DFT results

Crystal & Space group & Method & Remark & Density of states within about 0.2 eV of the Fermi level [states/eV per atom] \\
\hline
rhombohedral Nb$_3$Mo$_3$PtAl & R3, no. 146 & HSE & doubtful: the average over energy may be far from the value at the Fermi level itself, and can even change the other way & 0.733 \\